DFT results

| Crystal | Space group | Functional | Result |
|---|---|---|---|
| Ba2CrNbO6 | Fm-3m | a learned potential, at 300 K with vibrations, on a structure that the potential relaxed and DFT didn't | volume at 300 K with vibrations by a learned potential 13.00 Å³ per atom |
| Au2SbSn | P4/mmm | r2SCAN, from the Fermi surface | mean plasma frequency 9.39 eV |